Simulation summary

VFeF6 [R-3], +1% biaxial strain in the (0001) plane by MS-PBEl -> magnetic moment per atom 0.38 μ_B/atom
MnFe2Co [I4/mmm] by DFT (PBEsol) (remark: doubtful) -> magnetic moment per atom 0.49 μ_B/atom
VMn2Zn [P4/mmm] by DFT (PBEsol) (remark: doubtful) -> magnetic moment per atom 0.70 μ_B/atom
Sr2CrNbO6 [C2/m], +2% uniaxial deformation along [010] by r2SCAN meta-GGA (remark: not the ground state) -> magnetic moment per atom 0.30 μ_B/atom
AgCuFe2O4 [P-6m2] by optB88-vdW -> magnetic moment per atom 0.25 μ_B/atom
Fe6SbSi [P4/mmm] by PBEsol+SOC -> magnetic moment per atom 1.29 μ_B/atom
Co3PtN [Pm-3m], (001)-plane biaxial strain: +2% by DFT-LDA -> magnetic moment per atom 1.03 μ_B/atom
B2 NiMn [Pm-3m], -0.8% uniaxial strain along [110] by rSCAN -> magnetic moment per atom 2.39 μ_B/atom
GdIr2Si2 [I4/mmm], +2% biaxial strain in the (001) plane, other dimensions held by DFT (PBEsol) -> magnetic moment per atom 0.00 μ_B/atom
Hg3Mn3Se4Te2 [P3m1] by HLE17 (remark: not the ground state) -> magnetic moment per atom 1.25 μ_B/atom
MnCoPtNi [Pmmm], +1.5% biaxial strain in the (001) plane, other dimensions held by DFT-LDA -> magnetic moment per atom 1.45 μ_B/atom
MnS2 [R-3m] by PBEsol+SOC -> magnetic moment per atom 0.98 μ_B/atom
rutile VO2 [P42/mnm], +0.75% biaxial strain in the (110) plane by rev-vdW-DF2 -> magnetic moment per atom 0.33 μ_B/atom
FeCo2PtN [P4/mmm] by PBEsol+SOC -> magnetic moment per atom 1.20 μ_B/atom
Co9AlGa2 [Immm] by DFT (PBEsol) -> magnetic moment per atom 1.00 μ_B/atom
Pt7Ni [Fm-3m], (001)-plane biaxial strain: +2% by HSE06 hybrid DFT (remark: doubtful) -> magnetic moment per atom 0.48 μ_B/atom